{"compound": "clean GaN(10-10) surface after uptake of 4.1 Cl atoms/nm²", "system": "in-plane supercell area: 0.99 nm2", "method": "HSE06//r2SCAN+rVV10", "valence band edge of the top half of the slab, referenced to the vacuum level [eV]": -7.28, "E_LUMO − E_vac for the upper half of the slab [eV]": -3.58}
{"compound": "hexagonal lanthanum sesquioxide", "system": "Ge–Y defect pair (Ge_La–Y_La), charge -3, atom: Ge with 2 O at 1.99 to 2.09 Å and 1 La at 3.17 Å, part of the defect", "method": "r2SCAN", "ground-state partial charge on germanium from Bader analysis [e]": 0.22}
{"compound": "third transition state in the aqueous oxidation of the Si-P bond of SiH2(OH)-PH2 (a cluster model of phosphorus-doped silicon) by H2SO5", "system": "3 further explicit waters, etchant at 1 mol/L, its parts already together, multistep oxidation; at this point: Si-O forms and H transfer", "method": "B3LYP-D4/C-PCM", "distance between the central Si and the leaving P [Å]": 2.300, "abs(ν_imag) [cm^-1]": 648, "incipient Si–O bond length [Å]": 1.996, "bond angle between the attacking and departing groups [deg]": 86}
{"compound": "Al2SiO5 (amorphous)", "system": "reaction Al-O + HCl → Al-Cl + H-O of one molecule with one Al-O bond, one typical reaction site, bond length 1.81 Å, first shell of the attacked Al: 4 O, of the leaving O: 1 Si and 2 Al at 112° and 122° to the bond", "method": "transition-state theory on r2SCAN+rVV10", "remark": "not checked against measurements; a learned potential made the glass; other bonds change too; may be several orders of magnitude too high; the search is unsure in glasses with a metal; includes the molecule's move from another atom, where it may react more easily; no tunnelling or back reaction", "log10 rate coefficient (s⁻¹, molecule already at the bond, 25 °C)": -22.4}
{"compound": "α-quartz silicon(IV) oxide", "system": "Zr–O defect pair (Zr_Si–O_i), spin state with total moment 2 μB for defect charge +2 and 1 μB for defect charge +1", "method": "DD-r2SCAN", "remark": "it has rearranged away from the named sites; such values missed their lab check", "relaxation energy in charge state +2, from the equilibrium geometry of charge state +1 [eV]": 2.74, "relaxation energy in charge state +1, from the equilibrium geometry of charge state +2 [eV]": 2.15}
{"compound": "hydrogenated amorphous silicon carbonitride (SiCN:H) with 21% H (modelled as Si46N32C26H28)", "system": "reaction Si-N + HCl → Si-Cl + H-N of one molecule with one Si-N bond, at one 1.73 Å bond picked as typical, with the attacked Si bonded to 2 N and 2 C, and the leaving N to 3 Si at angles of 121° and 122° to the bond", "method": "transition-state theory on r2SCAN+rVV10", "remark": "not checked against measurements; the glass is a bond-switching model; this glass's gap and easiest reactions may be those of defects; may be several orders of magnitude too high; the attacked bond doesn't fully break; no tunnelling or back reaction", "log10 rate coefficient (s⁻¹, molecule already at the bond, 25 °C)": -2.8, "log10 per-bond rate (s⁻¹, equilibrated with 1 bar of gas, 25 °C)": -28.0}
{"compound": "NiSi2", "space_group": "Fm-3m", "system": "Mn on Si's site, rich limits set by the pure elements or spontaneous vacancies, ignoring other compounds", "method": "r2SCAN", "remark": "not checked against measurements", "solution energy of Mn under Ni-rich conditions, relative to bulk Mn [eV]": -0.88, "solution energy of Mn under Si-rich conditions, relative to bulk Mn [eV]": -0.71}
{"compound": "excess carbon atom in a-Ta2N", "system": "in one cell, at the most stable site, with nearby atoms Ta 2.18, Ta 2.21, Ta 2.29, Ta 2.41, Ta 2.43, Ta 2.53, Ta 2.73 Å away", "method": "r2SCAN", "remark": "a most stable site has a host atom moved to another place, and a lower one may have been missed; a learned potential made the glass", "C Bader charge [e]": -1.80, "approximate partial molar volume of carbon (per atom) [Å^3]": 1.1, "largest single-atom displacement in the host matrix (species: N) [Å]": 2.83}
{"compound": "reaction H2* + Cl* → HCl* + H* on Al-terminated Al3Ti(110) precovered with 11.4 Cl per nm²", "system": "periodic surface cell of 1.4 square nanometres", "method": "harmonic transition-state theory on optB88-vdW//rev-vdW-DF2", "remark": "the same calculation in rev-vdW-DF2 missed its lab check on clean surfaces' barriers; the surface itself rearranges; an adsorbed state may be short-lived; the layer rearranges into a lower form than its reference; the layer has a lower arrangement that the search missed; the barrier may be far too high, as the path may not begin at the reactant's lowest pose; the layer rearranges into a higher form than its reference, and a lower one may exist; may include a further rebuilding of the surface; a lower path, on which other bonds change too, may exist; a lower path may have been missed", "log10 of the forward rate coefficient in s⁻¹ per surface site at 200 °C, for unit coverages of the reactants": -21.0, "log10 of the forward rate coefficient in s⁻¹ per surface site at 300 °C, for unit coverages of the reactants": -15.7, "log10 of the forward rate coefficient in s⁻¹ per surface site at 400 °C, for unit coverages of the reactants": -12.1}
{"compound": "zinc blende indium monophosphide", "system": "vacancy–H defect pair (V_In–H_i), charge -1, spin 1/2, about Cs symmetry, nucleus: H with 1 P at 1.42 Å, part of the defect, 3.41 Å from the atom with the most spin", "method": "HSE06", "¹H Fermi contact coupling [MHz]": 0.80, "electron–nuclear dipolar coupling A_dip of ¹H (A∥ = A_iso + 2A_dip) [MHz]": 2.01, "N↑ − N↓ in the atom's Voronoi cell [electrons]": 0.013}
{"compound": "CHCCC adsorbed on the Al/Ru-terminated RuAl(110) surface", "method": "optB88-vdW//rev-vdW-DF2", "remark": "the same calculation in rev-vdW-DF2 missed its lab check", "formation energy referenced to gas-phase CH4 and H2 [eV]": 5.66}
{"compound": "substitutional chlorine impurity (Cl_O) in low-density (5.53 g cm⁻³) amorphous InGaZnO4", "system": "oxygen position formerly bound to gallium (1.85 Å), zinc (1.93 Å) and indium (2.14 Å)", "method": "HSE06 (relaxed in HSE06)", "remark": "a learned potential made the glass; not checked against measurements; one site in one model; one of its charges may have a lower form; the ion has left its site, so it's more like an interstitial near a neutral vacancy; includes a lasting rearrangement of the glass", "Ec − ε(+1/-1) [eV]": -0.34}